Calculated properties

Nb3Cu2Al4 [C2/m] by r2SCAN => density of states within about 0.2 eV of the Fermi energy 0.495 states/eV per atom
OsSn₂ [I4/mcm], -1.5% uniaxial strain along [100] by PBEsol => average volume per atom 19.3 A^3/atom
Fe2CoPt [I4/mmm] by PET-OMat-S (machine-learned potential) => lowest zone-center optical phonon frequency (negative if imaginary) 125.6 cm⁻¹
Mg₂SnO₄ (magnesium orthostannate) [C2/m], +1.5% uniaxial strain along [100] by r2SCAN => average volume per atom 11.5 A^3/atom
Ni₂AgCu₂In [P3m1] by SevenNet-0 (machine-learned potential) => B_0 129 GPa
Sr₂Al₃GaSe₈ [Pm], on the lattice of Ba2Al3GaSe8 by r2SCAN => computed VBM–CBM gap 3.15 eV
Mg₂SnSiN₄ [I4̄], -3% biaxial strain in the (001) plane by PBEsol+D3 => computed VBM–CBM gap 2.30 eV
WCu₅ [P6̄2m] by optB88-vdW (remark: doubtful: it includes the strain energy of another functional's geometry) => ΔH_f 0.28 eV per atom
CoRhH₆ [R3̄] by r2SCAN => hole effective mass m_h* harmonically averaged over directions 0.585 m_0
Hf₃TiO₈ [I4̄2m] by HSE06 => ΔH_f -3.49 eV per atom
Cd2Zn3STe4 [R3m] by PBEsol (remark: doubtful: the gap is so narrow that the bands may be crossed or inverted) => computed VBM–CBM gap 0.14 eV
Rb₂SiAsP [Ima2] by PBEsol => average electron effective mass 0.63 m_0
VMnPd₆ [P4/mmm] by PBEsol (remark: without LO-TO splitting) => ω_max(Γ) 233 cm⁻¹
Na₂InH₅ [P4/mmm] by PET-OMAD-S (machine-learned potential) => average volume per atom 14.4 A^3/atom
In₂Al₃As₄Sb [I4̄m2] by PET-MAD-S 1.6 (machine-learned potential) (remark: without LO-TO splitting) => ω_max(Γ) 366 cm⁻¹
Mg4Ce2PtCu [Amm2], +3.38% shear strain between [100] and [010] by mBEEF => density of states within about 0.2 eV of the Fermi energy 0.745 states/eV per atom, spin polarization ratio near the Fermi energy 36.59 %, largest local spin magnetic moment μ_spin 1.040 μB
Sb2RuTiO6 [C2/m] by MACE-MPA-0 (machine-learned potential) => average volume per atom 13.1 A^3/atom
Cu₄Fe₃Ni [P4̄m2] by r2SCAN => net magnetization 1.14 μB/atom
MnRuPtGa [R3m] by PBEsol+DMFT => largest paramagnetic-state d-shell local moment at long times 3.698 μB, largest instantaneous d-shell magnetic moment 3.840 μB
Nb₂CoIrCu₈ [P4̄m2], on the lattice of Nb2CoIrNi8 by PBEsol (remark: doubtful) => density of states within about 0.4 eV of the Fermi energy 0.423 states/eV per atom
CdZn₂BiSb [P3̄m1], -0.5% biaxial strain in the (0001) plane by r2SCAN => average volume per atom 24.9 A^3/atom
Ge₃Cl₂Br₄ [P3̄m1], +3.6% biaxial strain in the (0001) plane by r2SCAN+rVV10 => average electron effective mass 0.48 m_0
Sn3Si6C [Imm2] by PBEsol => average volume per atom 21.5 A^3/atom
SrScAgTe₃ [Cmcm] by MACE-MPA-0+D3(BJ) (machine-learned potential) => G_VRH 20.72 GPa, Hill Young's modulus E_H 53.25 GPa, total energy with respect to the P21/m structure 22.97 meV atom⁻¹, Voigt-Reuss-Hill Poisson ratio ν_VRH 0.285, polycrystalline longitudinal sound velocity 3.328 km/s, transverse elastic wave velocity in the polycrystal 1.825 km/s